## RbBrF (I4/mmm)
PBEsol results
Hill shear modulus: 8.55 GPa
Hill-averaged Young's modulus: 22.64 GPa
elastic stiffness c11: 31.36 GPa
elastic stiffness c12: 12.60 GPa
elastic stiffness c13: 12.11 GPa
elastic stiffness c33: 66.63 GPa

## Na<sub>2</sub>LiTeF (P4/mmm)
WC results
Hill shear modulus: 23.62 GPa
Hill-averaged Young's modulus: 57.93 GPa
ν<sub>VRH</sub>: 0.226
longitudinal wave velocity of the polycrystalline aggregate: 4.347 km s⁻¹
polycrystalline shear wave velocity: 2.586 km s⁻¹
θ<sub>D</sub> from the mean sound velocity: 320.8 K